According to r2SCAN meta-GGA, the vanadium nitride V7N9 (space group P-31m) has a V/N of 9.3 A^3/atom.
According to the study of doping limits (r2SCAN, against HSE06's band edges), thorium titanate (space group P-31m) has an n-type doping limit below the conduction band minimum of 0.09 eV.
According to r2SCAN meta-GGA, Co4GeB (space group Pnma) (no spin) has an E_form of 0.10 eV atom⁻¹.
According to r2SCAN meta-GGA, Heusler Co2FeSi has a density ρ of 7.63 g cm⁻³, a formation energy with respect to competing phases of -54 meV atom⁻¹, an atomization energy per atom of 5.11 eV atom⁻¹ and an electronic density of states at the Fermi level N(EF) of 0.17 per eV per atom.
According to r2SCAN meta-GGA, the barium platinum zirconium sulfide Ba3PtZrS6 (space group C2/c) has a V/N of 26.4 A^3/atom.
According to r2SCAN meta-GGA, the lanthanum nickel germanide LaNi3Ge3 (space group P4/nmm) has a density ρ of 7.96 g cm⁻³, a formation energy with respect to competing phases of 57 meV atom⁻¹, an atomization energy per atom of 4.74 eV atom⁻¹ and an electronic density of states at the Fermi level N(EF) of 0.56 per eV per atom.
According to DD-r2SCANH with spin-orbit coupling, the lead cobalt tantalum oxide Pb2CoTaO6 (space group Fm-3m) has a lowest direct band-to-band transition energy minus band gap in DD-r2SCANH of 0.00 eV.
According to r2SCAN meta-GGA, the (121) facet of strontium yttrium aluminum oxide Sr2YAlO5 (space group Imma) has a surface formation energy of 1.05 J/m².
At the r2SCAN meta-GGA level, the thallium barium oxide Tl2Ba3O6 (space group I4/mmm) shows a compression modulus of 86 GPa.
According to r2SCAN+rVV10, the (N2O)(SO2F2)2 (013) surface (space group P1) has a surface formation energy of 0.12 J/m².
According to r2SCAN meta-GGA, Mg9In14GeS32 (space group R3m) has a computed energy band gap of 0.43 eV.
At the r2SCANh level, the indium gallium rhodium oxide In2Ga13RhO24 (space group P-1) shows an E_form of -2.00 eV atom⁻¹.
At the r2SCAN+rVV10 level, Li3Sr8Cu2Si4I2Cl3 (space group R-3m) shows a computed Eg (direct) of 0.39 eV.
At the r2SCAN meta-GGA level, MgGa2SnN4 (space group I-4) shows a density ρ of 5.59 g cm⁻³, a formation energy with respect to competing phases of 34 meV atom⁻¹ and an atomization energy per atom of 4.27 eV atom⁻¹.
According to HSE06 hybrid DFT, the calcium yttrium telluride Ca3Y2Te6 (space group C2/m) has a computed Eg (direct) of 2.11 eV and a bandgap calculated with spin–orbit coupling (SOC) of 1.40 eV.
At the r2SCAN meta-GGA level, Sn5As6 (space group P3m1) (no spin) shows a density ρ of 5.90 g cm⁻³, an atomization energy per atom of 3.04 eV atom⁻¹ and an electronic density of states at the Fermi level N(EF) of 0.15 per eV per atom.
At the r2SCAN+U+rVV10 level, the lithium copper oxide LiCuO2 (space group Pmmn) shows an E_form of -1.20 eV atom⁻¹.
At the HSE06 hybrid DFT level, the potassium hafnium vanadium oxide KHf2V3O12 (space group R-3c) shows a computed energy band gap of 4.48 eV.
At the r2SCAN meta-GGA level, the (001) facet of Pt-Cu-Zn-Al compound Pt4Cu2ZnAl (space group P4/mmm) shows a workfunction of 4.29 eV.
According to HSE06 hybrid DFT, Ti16Ge8O47Se (space group P1) has a computed energy band gap of 4.26 eV.
At the G0W0@r2SCAN, before the exciton level, zircon-type tantalum borate shows a computed G0W0 band gap without excitonic effects of 5.63 eV.
At the HSE06 hybrid DFT level, MnSn2O5 (space group P-1) shows a V/N of 12.3 A^3/atom.
At the HSE06 hybrid DFT level, Cu2MgGeO4 (space group C2/m) shows a computed Eg (direct) of 2.46 eV and a bandgap calculated with spin–orbit coupling (SOC) of 2.17 eV.
According to r2SCAN meta-GGA, a neutral missing O atom in BiGeBO5 (space group P31) has a change in total supercell magnetisation on introducing a vacancy of 0.00 μ_B.